- Si₂CN₄ (Aea2), Pd substituting for Si (Pd_Si): r²SCAN with HSE06 band edges (remark: less sure for a partly filled d or f shell; a charge may not be stable; an unsure finite-size correction; the carriers may be the host's own; the host's gap may be too narrow) (3-/4-) thermodynamic transition level above the valence band edge 5.77 eV, (3-/4-) thermodynamic transition level below the conduction band edge 0.00 eV
- monoclinic HfO₂ (P2₁/c), Sc substituting for Hf complexed with Ta substituting for Hf (Sc_Hf–Ta_Hf), in its lowest form at each charge: r2SCAN (remark: not checked against measurements) (0/-) thermodynamic transition level above the valence band edge 4.08 eV, dε(0/-1)/dP, referenced to the VBM 21 meV/GPa, linear pressure coefficient of E_CBM − ε(0/-1) -15 meV/GPa
- alpha-quartz SiO₂ (P3₂21), C substituting for Si complexed with Ge substituting for Si (C_Si–Ge_Si), net spin 1 μB at charge -1 and 0 μB at charge -2: HSE06 (remark: one charge is never the lowest (negative U); the same atoms are lower as another defect) (-/2-) thermodynamic transition level above the valence band edge 6.32 eV, (-/2-) thermodynamic transition level below the conduction band edge 1.50 eV
- InAl₃As₄ (P4̄3m), Ru interstitial defect (Ruᵢ), an ordered alloy: r²SCAN with HSE06 band edges (remark: a lower state may be missing; less sure for a partly filled d or f shell) (2+/+) thermodynamic transition level above the valence band edge 0.52 eV, (2+/+) thermodynamic transition level below the conduction band edge 1.63 eV, (+/0) thermodynamic transition level above the valence band edge 0.89 eV, (+/0) thermodynamic transition level below the conduction band edge 1.26 eV
- corundum (Al₂O₃), Si substituting for Al complexed with a H interstitial defect (Si_Al–Hᵢ), net spin 0 μB at charge +2 and 1 μB at charge +1: HSE06 (remark: it has rearranged away from the named sites; one charge is never the lowest (negative U); the pair isn't bound at some charges) (2+/+) thermodynamic transition level above the valence band edge 5.81 eV, (2+/+) thermodynamic transition level below the conduction band edge 2.30 eV
- InAl₃P₄ (P4̄3m), Re substituting for Al (Re_Al), an ordered alloy: G₀W₀@r²SCAN + r²SCAN relaxation energies (remark: spin-orbit coupling matters here, and is left out; less sure for a partly filled d or f shell; the host's gap may be too narrow; not converged with the cell's size; not checked against measurements) (+/0) thermodynamic transition level above the valence band edge 1.13 eV, (0/-) thermodynamic transition level above the valence band edge 2.22 eV
- C (Fd3̄m), substitutional Ge impurity complexed with a substitutional Mg impurity (Ge_C–Mg_C), net spin 1 μB at charge +1 and 0 μB at charge 0: HSE06 (remark: it has rearranged away from the named sites) (+/0) thermodynamic transition level above the valence band edge 0.49 eV, (+/0) thermodynamic transition level below the conduction band edge 4.80 eV
- rhombohedral BaTiO3 (R3m), Mn on Ti's site: r²SCAN with HSE06 band edges (remark: less sure for a partly filled d or f shell; a charge may not be stable; the host's gap is unsure; this method missed its lab check) (2+/+) thermodynamic transition level above the valence band edge 0.71 eV, (2+/+) thermodynamic transition level below the conduction band edge 3.25 eV, (+/0) thermodynamic transition level above the valence band edge 0.83 eV, (+/0) thermodynamic transition level below the conduction band edge 3.13 eV, (0/-) thermodynamic transition level above the valence band edge 2.28 eV, (0/-) thermodynamic transition level below the conduction band edge 1.68 eV